Calculated properties

## RbCd3HgAs3 (Pmm2)
PBE results
avg. distance from Cd to its 5 NNs: 2.915 Å